We ran rSCAN on Bi3 Ca8 O2 Sb1 (space group No. 38) (remark: doubtful: it includes the strain energy of another functional's geometry) and found that its mixing energy relative to Ca4Sb2O and Ca4Bi2O in the I4/mmm structure is 0.266 meV atom⁻¹.